Simulation summary

| Compound | Case | Functional | Remark | Result |
|---|---|---|---|---|
| a-Si<sub>2</sub>N<sub>2</sub>O (1.7 NH<sub>2</sub> nm⁻², 3.4 OH nm⁻², 3.4 NH nm⁻²) | etch step (*N)(*O)2Si(NH2) + HF(g) → (*N)(*O)2SiF + NH3(g) (HF replacing NH2), 1.18 nm² slab cell, reaction at the Si with starting bonds of 1.63 and 1.64 Å to O and 1.71 and 1.72 Å to N, of which the 1.71 Å one is cleaved | r2SCAN+rVV10 | its edge-sharing tetrahedra may be unusually reactive; one patch of a glass that a learned potential made; one site of one small amorphous model; the surface is metastable, as it has a lower form | length of the new Si-F bond in the product 1.59 Å |
| a-SiO<sub>2</sub> (4.1 F/nm²) | etch step (*O)3SiF + CH3F(g) → (*O)2SiF2 + *OCH3 (CH3F breaking the Si-O back bond), Si site with initial bond lengths Si-F 1.56 Å and Si-O 1.61, 1.62, 1.64 Å, breaking the 1.61 Å bond, 1.45 nm² cell | r2SCAN+rVV10 | one patch of a glass that a learned potential made; one site of one small amorphous model; other bonds change too; the surface is metastable, as it has a lower form | length of the new Si-F bond in the product 1.58 Å; length of the new O-C bond in the product 1.43 Å |
| Si0.5Ge0.5(100), with OH on each dimer's Si and H on its Ge, on alternate sides of the row | etch step (*GeH)(*Si)2Si(OH) + HF(g) + H2O(g) → (*GeH)(*Si)2SiF + H2O(g) + H2O(g) (HF replacing OH, with H2O as the proton's relay), at the Si that starts bonded to O at 1.66, Si at 2.35, Si at 2.36 and Ge at 2.47 Å, whose 1.66 Å bond breaks, 1.22 nm² cell | r2SCAN+rVV10 | one random arrangement of the alloy | length of the new Si-F bond in the product 1.62 Å |